Task: estimate the RPBE result for diffusion of the interstitial B along the (113) twin boundary in C54 TiSi2 (lattice parameters labelled so that a < b < c) (remark: not checked against measurements).
Answer: defect segregation energy, E_seg, from the TiSi2 bulk to the boundary (negative for attraction) -0.72 eV

Task: estimate the hybrid DFT (HSE06) result for a regular Si-Si bond with added N near the interface of SiO2 on Si(001) (model 3) (1.6 Å into the Si from interface 1) (remark: one site in one model; a metastable level; its rebonding leaves an atom further out short of a bond; this method missed its lab check).
Answer: 0/-1 trap level above the silicon valence band edge 0.71 eV

Task: estimate the optB88-vdW//rev-vdW-DF2 result for the reaction TaBr5* + H* → TaBr4* + HBr* on Al-terminated Al3Ta(110) precovered with 17.2 H per nm² (1.4 nm² cell) (remark: the same calculation in rev-vdW-DF2 missed its lab check on clean surfaces' barriers; the surface itself rearranges; the layer rearranges into a higher form than its reference, and a lower one may exist; it may split as it lands; the barrier may be too high, as the path starts above the reactants' lowest state; close to its periodic image, so may depend on the cell's size; the search may have missed a lower arrangement of the layer; may include a further rebuilding of the surface; the path's real top is probably higher; only an estimate, as no saddle converged).
Answer: E_act vs. separately adsorbed reactants 3.66 eV

Task: estimate the PBE0-D3(BJ)//ωB97X-D3(BJ) result for the gas-phase ligand exchange Si(CH3)2(OCH3)2 + Al(CH3)3 → Si(CH3)3(OCH3) + Al(CH3O)(CH3)2 (remark: not checked against measurements).
Answer: enthalpy of reaction at 298 K -27.5 kJ mol⁻¹

Task: estimate the r2SCAN+rVV10 result for a neutral Te atom on Si's site in Br-covered Si(001)-2×1 (2.36 nm² cell).
Answer: average length of the bonds to the host lattice formed by tellurium in the topmost atomic plane 2.72 Å, average Te–host bond length for Te in the second atomic layer 2.70 Å, mean Te–host bond length at a layer-3 site between the dimer rows 2.69 Å, mean Te–host bond distance at a fourth-layer site between the dimer rows 2.71 Å, mean Te–host bond distance at a fourth-layer site beneath a dimer row 2.65 Å and mean bond length ⟨d(Te–host)⟩ for Te at a site in the 6th atomic layer 2.67 Å

Task: estimate the hybrid DFT (HSE06) result for a complex of vanadium incorporated on the Si sublattice and a C self-interstitial in 4H-SiC (space group #186) (4H polytype, charge +2, spin 1/2, on the quasi-cubic site of Si, about Cs symmetry, nucleus: Si with 4 C at 1.87 to 1.90 Å, 4.09 Å from the atom with the most spin, mean of 2 alike) (remark: the isotropic part lacks core polarization).
Answer: isotropic hyperfine constant a(²⁹Si) -10.9 MHz and axial component b of the ²⁹Si hyperfine tensor (A∥ = a + 2b) -2.23 MHz

Q: What does HSE06 ΔSCF on r2SCAN+rVV10 geometries give for a Cl atom (in Cl3Ti; bonded to Ti, and to Al of the surface; Cl-Ti 2.55 Å, Cl-surface Al 2.26 Å) of the adsorbed product of the step TiCl4 → TiCl3* + Cl* on bare AlN(10-10) (coverage 1.08 per nm²) (remark: not checked against measurements; the product may have lower forms)?
A: The Cl 2p3/2 core-level shift (CLS) from the line of Cl bound to Ti in gas-phase TiCl4 is -1.97 eV.

Task: estimate the r2SCAN + T-matrix and Boltzmann transport result for the F interstitial in zinc-blende GaAs (q = +1, defect density 1×10²⁰ cm⁻³, without phonon-carrier scattering) (remark: this method missed its lab check on dopants that give free carriers; the defect's scattering is probably a little low; rough, as an atom is too loosely held to be harmonic; its structure depends on the supercell's size).
Answer: k_L (T = 300 K, boundary scattering length 20 nm) 5.74 W m-1 K-1, k_L (T = 300 K, boundary scattering length 100 nm) 11.0 W m-1 K-1 and k_L (T = 300 K, boundary scattering length 1000 nm) 17.6 W m-1 K-1

Q: What does r2SCAN+rVV10 on rev-vdW-DF2 geometries give for an ordered monolayer of the phosphonic acid C11H26NO3P (R-PO(OH)2 → RPO3H* + ½ H2, R = 11-aminoundecyl) on bare (110)-oriented RuAl surface (coverage 3.19 molecules nm⁻², 2 per surface cell) (remark: not checked against measurements; r2SCAN+rVV10's magnetism here may be an artefact)?
A: The SAM formation energy per molecule vs the unfunctionalized surface and gas-phase precursor (negative if exothermic) is -3.03 eV and the bare-substrate work function is 4.82 eV.

Q: What does r2SCAN molecular dynamics give for one impact of a neutral 25 eV Ar atom on amorphous SiO2 with 2.1 OSiMe3 and 2.1 OH per nm² (incident along the normal, on a line that passes 1.65 Å from H 1.5 Å above the top and 0.92 Å from O 1.2 Å below the top, slab at 0 K) (remark: one trajectory, not a mean; a learned potential made the glass)?
A: The max. Ar depth relative to the highest host atom (positive below, negative above) is 3.60 Å, the distance of closest approach between the projectile and any C atom is 2.65 Å, the distance of closest approach between the projectile and any H atom is 1.84 Å, the distance of closest approach between the projectile and any O atom is 1.77 Å and the distance of closest approach between the projectile and any Si atom is 2.26 Å.

Q: What does hybrid DFT (HSE06) give for Pb on Ga's site in luzonite Ga3AlAs4 (space group P-43m) (an ordered alloy) (remark: a charge may not be stable; this method missed its lab check)?
A: The lowest thermodynamically stable charge state is -1 e.

Task: estimate the transition-state theory on r2SCAN+rVV10 result for a single P adatom on clean NiAl(110) (remark: this method missed its lab check on barriers).
Answer: per-path rate constant for hopping in the lowest-barrier direction at 25 °C 2.8 s⁻¹, per-path rate constant for hopping in the lowest-barrier direction at 100 °C 840 s⁻¹, per-path rate constant for hopping in the lowest-barrier direction at 250 °C 580000 s⁻¹ and per-path rate constant for hopping in the lowest-barrier direction at 400 °C 2.2e+07 s⁻¹